Q: What does r2SCAN+rVV10 give for K2S11 in C2?
A: The shear modulus is 5 GPa and the Young's modulus is 12 GPa.

Task: estimate the DD-r2SCANH with spin-orbit coupling result for NbO(AsO4) in Pnma.
Answer: calculated band gap 5.07 eV

Q: What does r2SCAN meta-GGA give for the (20-25) surface of MoB2 in R-3m?
A: The work function is 4.26 eV.

Q: What does r2SCAN+U give for WO3 in P-421m?
A: The bulk modulus is 147 GPa.
In experiments on WO3 (P21/c), the bulk modulus is 27 GPa.

Task: estimate the r2SCAN meta-GGA result for D019 Co3Pt.
Answer: volume 12.0 Å³/atom

Task: estimate the r2SCAN meta-GGA result for natisite-type lithium titanium silicate.
Answer: volume 10.1 Å³/atom

Task: estimate the r2SCAN+rVV10 result for Hf5Ti8Se12S14 in P-3m1 (remark: the magnetic order is undecided).
Answer: largest atomic moment 0.09 μB, magnetisation 0.00 T, size of the spin polarisation at Fermi level 51 % and lead of parallel spins over the best other order 2 meV per magnetic atom

Task: estimate the HSE06 hybrid DFT result for SrLaInS4 in P21.
Answer: calculated least direct gap 2.93 eV and calculated band gap with spin-orbit coupling 2.90 eV

Q: What does r2SCAN meta-GGA give for thorium titanate in P-31m?
A: The magnetic moment is 0.00 μB/atom.

Task: estimate the r2SCAN meta-GGA result for La12OCl34 in P-1.
Answer: volume 27.4 Å³/atom

Q: What does r2SCAN+rVV10 give for AgBi2Te4 in C2/m?
A: The volume is 31.6 Å³/atom.

Task: estimate the r2SCAN meta-GGA result for LaMgSn(102) in Pnma.
Answer: surface energy 0.85 J/m2

Q: What does HSE06 hybrid DFT give for Tb3BiO7 in Cmcm (remark: 4f moments left out)?
A: The magnetic moment is 0.00 μB/atom.

Task: estimate the r2SCAN+rVV10 result for RbSnGeSiP3 in Cmc21.
Answer: bulk modulus 32 GPa

Task: estimate the r2SCAN meta-GGA result for Tl3In3WO12 in R3.
Answer: density 9.02 g/cm³, energy above competing phases 7 meV/atom and cohesive energy 4.42 eV/atom

Task: estimate the the study of doping limits (r2SCAN+rVV10, against HSE06's band edges) result for Hf3W5Se10Cl6F6 in Amm2.
Answer: n-type doping limit below the conduction-band bottom 2.87 eV

Task: estimate the r2SCAN meta-GGA result for TiSi39C40 in Cm.
Answer: formation energy -0.29 eV/atom

Q: What does HSE06 hybrid DFT give for SrAs2O6 in P63/mcm?
A: The volume is 12.4 Å³/atom.

Q: What does r2SCAN meta-GGA give for NiPtGe(001) in P4/nmm (non-spin-polarized)?
A: The work function is 4.65 eV.

Q: What does r2SCANh give for Be3MoN4 in Pmn21?
A: The magnetic moment is 0.00 μB/atom.

Task: estimate the r2SCAN+rVV10 result for BiAl3Te6 in C2/m.
Answer: density 5.27 g/cm³, energy above competing phases 55 meV/atom and cohesive energy 3.29 eV/atom

Q: What does r2SCAN meta-GGA give for lanthanum monosilicide in Cmcm?
A: The formation energy is -0.81 eV/atom.
When LaSi (Pnma) is measured, the formation enthalpy is -130 kJ/mol (298 K).

Q: What does r2SCAN+rVV10 give for K2AgSbS3(210) in P213 (remark: perhaps lowered by a distortion)?
A: The surface energy is 0.41 J/m2.

Q: What does rev-vdW-DF2 give for Ga4O5F2 in C2/m?
A: The volume is 11.3 Å³/atom.

Q: What does r2SCAN meta-GGA give for cadmium metaborate in P63?
A: The bulk modulus is 191 GPa.

Q: What does r2SCAN meta-GGA give for the (100) surface of Li2Ta5Os3Ir3Al2Sn3 in C2?
A: The work function is 3.50 eV.

Task: estimate the r2SCAN meta-GGA result for the (11-20) surface of Al2BiSb in R3m (remark: on (11−20), N next to Al, H to Sb).
Answer: barrier to splitting adsorbed NH3 in r2SCAN 1.33 eV, transition-state energy for splitting NH3 in r2SCAN -0.04 eV and energy of NH3's fragments side by side in r2SCAN -0.56 eV

Task: estimate the HSE06 hybrid DFT result for Cs4NiPtAs4 in Pnnm.
Answer: calculated band gap 1.50 eV

Q: What does r2SCAN+rVV10 give for Rb3As2Cl9 in P-3m1?
A: The volume is 27.6 Å³/atom.

Q: What does r2SCAN+rVV10 give for MoIn26P26Cl in R3m?
A: The magnetic moment is 0.00 μB/atom.

Q: What does r2SCAN meta-GGA give for Co16Si15P in R3?
A: The volume is 10.5 Å³/atom.

Task: estimate the r2SCAN meta-GGA result for NiCu5Ge2(112) in P4/mmm (non-spin-polarized).
Answer: surface energy 1.10 J/m2